Calculated properties

Crystal, Symmetry, Method, Result
CoGaGe, P4/nmm, SevenNet-0 (machine-learned potential), modulus of rigidity (Hill average) 33.31 GPa; Hill Young's modulus EH 91.69 GPa; elastic constant C11 147.8 GPa; elastic constant C12 89.36 GPa; elastic constant C13 109.5 GPa; elastic constant C33 246.4 GPa
B3N2As, R32, DFT (LDA), modulus of rigidity (Hill average) 37.52 GPa; Hill Young's modulus EH 91.94 GPa; elastic constant C11 334.4 GPa; elastic constant C12 47.28 GPa
ordered In0.2Ga0.8P0.8As0.2, R3m, PET-OMat-S+D3(BJ) (machine-learned potential), modulus of rigidity (Hill average) 41.25 GPa; Hill Young's modulus EH 104.4 GPa; elastic constant C11 136.2 GPa; elastic constant C12 46.74 GPa; elastic constant C13 37.96 GPa; elastic constant C33 151.3 GPa
Rb2AgRhCl6, P-3m1, PET-OMat-S+D3(BJ) (machine-learned potential), modulus of rigidity (Hill average) 3.83 GPa; Hill Young's modulus EH 10.51 GPa; elastic constant C11 32.18 GPa; elastic constant C12 10.31 GPa; elastic constant C13 4.53 GPa; elastic constant C33 22.08 GPa
Sn6SSe5, C2/m, DFT-PBEsol, "modulus of rigidity (Hill average) 29.50 GPa; Hill Young's modulus EH 75.32 GPa; isotropic Poisson ratio (VRH) 0.277; aggregate compressional wave velocity VP 3.961 km s⁻¹; speed of sound (shear waves, polycrystal) 2.200 km s⁻¹; elastic Debye temperature θD 246.7 K"
V6CrMo3Al2, I4mm, SevenNet-l3i5 (machine-learned potential), modulus of rigidity (Hill average) 51.03 GPa; Hill Young's modulus EH 140.5 GPa; frequency of the highest optical mode at Γ in the computed cell 348.0 cm-1; mixing energy relative to V3Cr2Al and V3Mo2Al in the P4/mmm structure 21.60 meV per atom; isotropic Poisson ratio (VRH) 0.377; aggregate compressional wave velocity VP 6.172 km s⁻¹
CsRbIn2As2O, Cm, DFT-PBEsol, "modulus of rigidity (Hill average) 16.85 GPa; Hill Young's modulus EH 41.78 GPa; mixing energy relative to Cs2In2As2O and Rb2In2As2O in the C2/m structure 1.772 meV per atom; isotropic Poisson ratio (VRH) 0.240; aggregate compressional wave velocity VP 3.089 km s⁻¹; speed of sound (shear waves, polycrystal) 1.807 km s⁻¹"
Ca2Au2Al, C2/c, PET-OMat-S (machine-learned potential), "modulus of rigidity (Hill average) 20.79 GPa; Hill Young's modulus EH 55.27 GPa; isotropic Poisson ratio (VRH) 0.329; aggregate compressional wave velocity VP 3.422 km s⁻¹; speed of sound (shear waves, polycrystal) 1.726 km s⁻¹; elastic Debye temperature θD 200.2 K"
ZrV2Mn, Immm, MACE-MPA-0 (machine-learned potential), "modulus of rigidity (Hill average) 34.52 GPa; Hill Young's modulus EH 96.03 GPa; isotropic Poisson ratio (VRH) 0.391; aggregate compressional wave velocity VP 5.251 km s⁻¹; speed of sound (shear waves, polycrystal) 2.220 km s⁻¹; elastic Debye temperature θD 305.1 K"
Cd4ZnSe2Te3, R3m, DFT-PBEsol, modulus of rigidity (Hill average) 15.77 GPa; Hill Young's modulus EH 42.52 GPa; elastic constant C11 71.32 GPa; elastic constant C12 35.08 GPa; elastic constant C13 32.04 GPa
TaWS2Te2, P-6m2, HSE06+D3(BJ), modulus of rigidity (Hill average) 36.79 GPa; Hill Young's modulus EH 92.39 GPa; elastic constant C11 149.3 GPa; elastic constant C12 72.83 GPa; elastic constant C13 16.85 GPa; elastic constant C33 92.93 GPa
CoPtNi3, R3m, EAM (force field), modulus of rigidity (Hill average) 63.51 GPa; Hill Young's modulus EH 170.5 GPa; elastic constant C11 285.7 GPa; elastic constant C12 141.5 GPa; elastic constant C13 119.1 GPa; elastic constant C33 293.9 GPa